First-principles data

O<sub>2</sub>/Ir(111), clean surface, adsorbed without dissociation, 0.98/nm² | vdW-DF2 | d<sub>min</sub>(O_ads-Ir_surf) 2.00 Å